rhombohedral Ra3Lu4O9 (R-3), (01-12) slab; HSE06, as a correction to r²SCAN+rVV10; ionisation energy by HSE06 4.89 eV; electron affinity by HSE06 0.27 eV
ZrNiSn half-Heusler, (1 1 0) slab; HSE06, as a correction to r²SCAN+rVV10; ionisation energy by HSE06 4.50 eV; electron affinity by HSE06 3.91 eV
monoclinic Gd2HgO4 (C2/m), (0 1 0) slab; HSE06, as a correction to r²SCAN+rVV10; ionisation energy by HSE06 5.62 eV; electron affinity by HSE06 1.92 eV
orthorhombic BaSrZnP2 (Cmc21), (1 0 0) slab, atoms: as cut; HSE06, as a correction to r²SCAN+rVV10; ionisation energy by HSE06 3.87 eV; electron affinity by HSE06 2.58 eV